First-principles data

According to r2SCAN meta-GGA, SrCdSn₂P₄ (space group No. 82) has an electron band mass of 0.10 m0.

At the r2SCAN meta-GGA level, Cs2CaICl3 (space group Immm) shows an electron band mass of 0.46 m0.

At the HISS+SOC level, CdHg2Zn2Se5 (space group R3m) shows an electron band mass of 0.09 m0.

At the GGA-PBEsol level, CsAuCl6 (space group R-3) (remark: doubtful) shows an electron band mass of 2.66 m0.

At the r2SCAN meta-GGA level, YInF₄ (space group No. 15) shows an electron band mass of 0.57 m0.

At the GGA-PBEsol level, Na₂ClI (space group No. 122) shows an electron band mass of 0.39 m0.

According to r2SCAN meta-GGA, Cu2CdGeSe2S2 (space group P1) has an electron band mass of 0.09 m0.

According to GGA-PBEsol, Rb₄H₃I (space group No. 221) has an electron band mass of 0.52 m0.

At the vdW-DF3-opt2 level, RbAgTe (space group No. 187) (remark: doubtful: the gap is so narrow that the bands may be inverted) shows an electron band mass of 0.06 m0.

According to r2SCAN meta-GGA, MgCdHgSe3 (space group Cm) has an electron band mass of 0.11 m0.

At the HSE06+D3(BJ) level, WMoS₂Se₂ (space group No. 187) shows an electron band mass of 0.43 m0.

According to r2SCAN+D3(BJ), AgAlSSe (space group No. 6) has an electron band mass of 0.32 m0.

According to r2SCAN+rVV10, Al₄As₃Sb (space group No. 25) has an electron band mass of 0.26 m0.

At the GGA-PBEsol level, Na2CdO2 (space group I4/mmm) shows an electron band mass of 0.46 m0.

According to r2SCAN+D3(BJ), Ca₂SCl₂ (space group No. 164) has an electron band mass of 0.65 m0.

According to TPSS, AlNbO₄ (space group No. 30) (remark: doubtful) has an electron band mass of 3.13 m0.